compound  system  theory  remark  result
amorphous SiO2 with 4.1 OH/nm²  reaction O-H* + Si(nPr)(OMe)3 → O-Si(nPr)(OMe)2* + MeOH (Si(nPr)(OMe)3 = trimethoxy(propyl)silane), 1.45 nm² cell  ωB97M-V//r2SCAN+rVV10  r2SCAN+rVV10 missed its lab check on barriers; one patch of a glass that a learned potential made; the slab has a lower form  activation barrier (from the adsorbed state) 1.46 eV; transition-state energy (relative to the separated reactants) -0.01 eV
La:ZrO2 in the antipolar Pbca phase, 12.5 cation% La, with compensating V_O on 3.12% of O sites  stress-free, one quasi-random Zr28La4O62 cell  HSE06 on r2SCAN+rVV10 geometries  not checked against measurements  computed band gap (counting any defect levels) 5.16 eV